r2SCAN meta-GGA predicts that a randomly substituted solid solution of Y<sub>6</sub>W<sub>0.75</sub>Te<sub>0.25</sub>O<sub>12</sub> [R-3] has a volume of 13.5 Å³/atom.

r2SCAN meta-GGA gives La<sub>4</sub>Co<sub>3</sub>MnO<sub>12</sub> [P-1] a volume of 11.5 Å³/atom.